Computed values

## monoclinic InAg3Cu (space group Cm)
r²SCAN results
mean separation ⟨d⟩ between silver and its 12 closest neighbors: 2.892 Å
mean separation ⟨d⟩ between copper and its 12 closest neighbors: 2.875 Å